At the LDA on r2SCAN+rVV10 geometries level, a free-standing (010) film of 6 cation layers cut from antipolar orthorhombic (Pbca) Hf0.5Zr0.5O2 (indexed on a 10.0 × 5.2 × 5.1 Å cell, Hf and Zr in alternate planes, at +1.5% biaxial strain, bare) (remark: not checked against measurements) shows an E_surf (mean of both faces, relative to the equally strained crystal) of 1.77 J/m2, an E − E_bulk(monoclinic P21/c, unstrained) of 547.6 meV per cation, a bulk energy difference ΔE (equally strained parent crystal minus unstrained monoclinic P21/c) of 66.9 meV per cation and an absolute vacuum-level difference between the two surfaces of 0.03 eV.

At the LDA on r2SCAN+rVV10 geometries level, a free-standing ZrO₂ slab (parent phase: polar orthorhombic Pca21, orientation: (111), cation layers: 5) (polarization along c, per 46 Å² cell: 4 H₂O on each side, 1 H⁺ removed from the positive side and added to the negative side) (remark: not checked against measurements) shows an E_surf (mean of both faces, relative to the crystal and free H2O at 0 K) of -0.73 J/m2, an energy with respect to the bulk monoclinic (P21/c) phase and isolated H₂O at 0 K of -169.0 meV per cation, a relative energy of the parent bulk polymorph, referenced to bulk monoclinic P21/c of 40.1 meV per cation and a total adsorption energy E_ads of H₂O per cell, referenced to the clean film (negative = exothermic) of -12.945 eV.